compound	system	method	remark	binding energy (positive if bound) relative to 2 separate atoms of interstitial H 5.5 Å into the Si (Fermi level at mid-gap of Si) [eV]
a Si vacancy with added 2 H near the interface of Si4O5N2 on Si(001)	3.4 Å into the Si from interface 1	hybrid DFT (HSE06)	one site in one model; a nearby site is lower; a lower state of another sort isn't counted; a broken-symmetry spin state; not checked against measurements	4.51